Calculated properties

We ran HSE06+D3 on NbSeSI2 (P-1) and found that its computed energy gap is 2.21 eV.
When Ge4Sn2STe5 (Cm) is calculated with HISS (remark: doubtful: the cells may differ in a second way, such as a distortion that only some of them made, so their differences needn't come from the stated change), the computed energy gap is 0.51 eV.